First-principles data

formula & space group & case & functional & remark & result \\
\hline
Cd2Mg3STe4 & R3m & - & r²SCAN & - & density ρ 4.326 g cm⁻³; mean nearest-neighbour (NN) spacing 2.720 Å; cell length a 4.499 Å; lattice parameter c 55.19 Å; Mg-site bond length averaged over the 4 nearest neighbours 2.780 Å \\
Sr4Cl3FAt4 & I-42m & - & r2SCAN+D3(BJ) & - & calculated lowest direct bandgap 3.928 eV \\
trigonal HgSnSeTe & No. 156 & - & PBEsol & - & average volume per atom 33 Å^3/atom \\
Ba2ZnWO6 & Fm-3m & - & r2SCAN+SOC & - & calculated energy gap 3.4 eV \\
Sn3AuN & Pm-3m & - & r²SCAN & doubtful & density of electronic states g(E) within roughly 0.2 eV on either side of the Fermi level 0.676 states/eV per atom \\
monoclinic Ga$_{3}$AlSbN$_{3}$ & No. 6 & - & PBEsol & - & formation energy -0.3 eV/atom \\
cubic TiNb$_{2}$Ru & No. 216 & pressure: 9 GPa & r²SCAN & - & calculated energy gap 0.0 eV \\
tetragonal Ti$_{4}$WRu$_{3}$ & No. 139 & - & r2SCAN-L & - & average volume per atom 15 Å^3/atom \\